DFT results

Task: estimate the harmonic transition-state theory on rev-vdW-DF2 result for the reaction HCOOH* → CHOH* + O* on Mo(321) precovered with 1.8 acac per nm² (1.67 nm² cell, acac: acetylacetonate) (remark: this method missed its lab check on clean surfaces' barriers; the layer has a lower arrangement that the search missed).
Answer: log10(k_f/s⁻¹) at 200 °C 7.6, log10(k_f/s⁻¹) at 300 °C 8.5, log10(k_f/s⁻¹) at 400 °C 9.1 and log₁₀(k_−1/s⁻¹), reverse step, per site with θ = 1 for each reacting adsorbate, T = 300 °C -1.9

Q: What does harmonic transition-state theory on r2SCAN+rVV10//rev-vdW-DF2 give for the surface reaction SiH2Cl2* → SiHCl2* + H* over PtSi(011), Si-terminated, axes b < a < c, with a preadsorbed Si density of 15.8 per nm² (supercell area of 1.58 nm²) (remark: the same calculation in rev-vdW-DF2 missed its lab check on clean surfaces' barriers; the search may have missed a lower arrangement of the layer)?
A: The log10(k_f/s⁻¹) at 200 °C is 4.9, the log10(k_f/s⁻¹) at 300 °C is 6.0, the log10(k_f/s⁻¹) at 400 °C is 6.8 and the log₁₀ of the surface reaction probability per collision from the gas phase at 300 °C is -6.2.

Q: What does harmonic transition-state theory on RPBE//rev-vdW-DF2 give for the dissociation of Mo(cyclo[CCHCHCHCH])* into Mo* and cyclo[CCHCHCHCH]* on the Si-terminated Mo5Si3(110) surface (remark: a much lower path may exist; DFT didn't follow the whole path)?
A: The log10(k_f/s⁻¹) at 200 °C is -16.2, the log10(k_f/s⁻¹) at 300 °C is -11.1, the log10(k_f/s⁻¹) at 400 °C is -7.5 and the log₁₀(k_−1/s⁻¹), reverse step, per site with θ = 1 for each reacting adsorbate, T = 300 °C is 1.4.

Task: estimate the harmonic transition-state theory on RPBE//rev-vdW-DF2 result for BH2OC(CH3)(CHC(CH3)(O))* → acac* + BH2* on Rh(100) (acac: acetylacetonate) (remark: a lower, chelated state may have been missed; further bonds break past the saddle).
Answer: log10(k_f/s⁻¹) at 200 °C 5.1, log10(k_f/s⁻¹) at 300 °C 6.5 and log10(k_f/s⁻¹) at 400 °C 7.5